DFT results

When AuNi2Pd2 (space group Pmmn) (2/2 superlattice) is calculated with GGA-PBEsol, the average distance between Pd and its 11 nearest neighbours is 2.674 Å.